1. ordered In0.5Ga0.5P0.25As0.75 in R3m, No. 160, pressurized to 4 GPa: r2SCAN meta-GGA a 4.045 angstrom, c 40.01 angstrom, density 5.490 g/cm³, average distance from each atom to its closest neighbor 2.444 angstrom, shortest In–neighbor distance in the first coordination shell 2.515 angstrom, largest In–ligand distance in the first coordination shell 2.590 angstrom
2. Al4GeHfO10 in Amm2, No. 38, pressurized to 2.5 GPa: PBEsol0+SOC calculated Eg 6.8 eV
3. TiZrTaSe6 in P3m1, +1.5% biaxial strain in the (0001) plane: r2SCAN+rVV10 softest optical mode frequency at q = 0 (negative if unstable) 21.35 cm-1
4. ordered Cd0.2Zn0.8O in I4/mmm, No. 139: r2SCAN meta-GGA V/N 11 Å3/atom
5. LiNbO3-type lithium tantalate, (0001) plane strained biaxially by +3%: HSE06 hybrid DFT calculated Eg^dir 5.224 eV; vs lab value: unstrained LiTaO3 (R3c): smallest direct gap 4.9 eV (298 K)
6. NaSe in C2/m: r2SCAN meta-GGA V/N 24 Å3/atom
7. Y3Sc2InN6 in C2/m, No. 12, uniaxial strain ε = +2.4% along [010]: TPSSh calculated Eg 1.3 eV
8. C2SbO3 in C2/m, No. 12: HSE06+D3 V/N 14 Å3/atom
9. Sc2InTe in R3m: GGA-PBEsol softest optical mode frequency at q = 0 (negative if unstable) 77.81 cm-1
10. NaScBi2O6 in R3, No. 146, (0001) biaxial strain, ε∥ = +3%, ε⊥ = 0: r2SCAN+D3(BJ) (remark: doubtful) ε(0) 28
11. YPt4In in F-43m, No. 216: PET-OMat-S (machine-learned potential) (remark: without LO-TO splitting) highest Γ-point phonon frequency 230 cm-1
12. CdPbAsSb in Cc, No. 9: r2SCAN meta-GGA (remark: without LO-TO splitting) highest Γ-point phonon frequency 193 cm-1
13. MgRuIrGe in F-43m, No. 216: TM enthalpy of formation -0.4 eV atom⁻¹
14. Ca4Cu in Pm-3m, No. 221: HSE06 hybrid DFT softest optical mode frequency at q = 0 (negative if unstable) 58.79 cm-1
15. WSTe in P-3m1, No. 164: r2SCAN+rVV10 density 8.765 g/cm³, average distance from each atom to its closest neighbor 2.578 angstrom, a 3.385 angstrom, c 13.12 angstrom, mean distance d_avg of the 6 nearest atoms from the W site 2.578 angstrom
16. ordered Cd0.5Hg0.25Zn0.25S in R3m, No. 160, uniaxial strain ε = +1% along [1-100]: GGA-PBEsol strain-induced change in total energy 0.389 meV/atom, axial stress under uniaxial loading (tensile positive) 0.536 GPa
17. YCu4In in F-43m: revTPSS (remark: doubtful: it includes the strain energy of another functional's geometry) enthalpy of formation -0.3 eV atom⁻¹
18. sodium hydrosulfide (NaHS) in I4/m, No. 87, (001) plane strained biaxially by +2.4%: GGA-PBEsol strain-induced change in total energy 2.901 meV/atom, average in-plane stress (tensile positive) 1.079 GPa
19. LiScIrSb in F-43m, No. 216: HSEsol calculated Eg 1.3 eV
20. NbLiCu4 in F-43m, No. 216: r2SCAN meta-GGA electronic density of states near the Fermi level (within about 0.2 eV) 0.650 states/eV per atom, ħω_p (directional average) 3.136 eV, direction-averaged ρλ 14.30 10⁻¹⁶ Ω m²
21. TaIr in P4/mmm, No. 123: AM05 enthalpy of formation -0.6 eV atom⁻¹
22. AuAlS2 in C2: GGA-PBEsol a 8.521 angstrom, lattice constant b 9.196 angstrom, c 6.093 angstrom, density 5.553 g/cm³, average distance from each atom to its closest neighbor 2.283 angstrom, conventional unit cell angle β 133.8 deg
23. Mn3N in P6322, No. 182: GGA-PBEsol (remark: not the ground state) softest optical mode frequency at q = 0 (negative if unstable) 152.9 cm-1
24. VNb2CN2 in Amm2, No. 38, lattice fixed to that of TaNb2CN2: GGA-PBEsol electrical resistivity at 300 K 34 micro-ohm cm
25. wurtzite cadmium selenide in P63mc, No. 186, (10-10) plane strained biaxially by -1%: HSEsol (remark: without LO-TO splitting) highest Γ-point phonon frequency 194 cm-1
26. LaMoN3 in Cmcm: r2SCAN+SOC me* 1.18 mₑ
27. iron diboride (FeB2) in R-3m, No. 166: vdW-DF-cx (remark: doubtful: it includes the strain energy of another functional's geometry) enthalpy of formation -0.2 eV atom⁻¹
28. ordered AuAlSe1.5Te0.5 in C2, No. 5: SCAN calculated Eg^dir 1.268 eV
29. isoferroplatinum (FePt3): GGA-PBEsol (remark: not the ground state; without LO-TO splitting) highest Γ-point phonon frequency 194 cm-1
30. YCu3Ge in P4mm, No. 99: GGA-PBEsol softest optical mode frequency at q = 0 (negative if unstable) 80.89 cm-1, phonon contribution to the basal-plane electrical resistivity at 300 K 20.57 micro-ohm cm, phonon-limited resistivity along the c axis at 300 K 15.71 micro-ohm cm, electron-phonon coupling parameter 0.479, mean free path le of conduction electrons at 300 K 6.020 nm
31. MnNi5 in P-6m2, No. 187: AM05+SOC calculated Eg 0.0 eV
32. WRu3N4 in Cmm2: GGA-PBEsol electronic density of states near the Fermi level (within about 0.2 eV) 0.581 states/eV per atom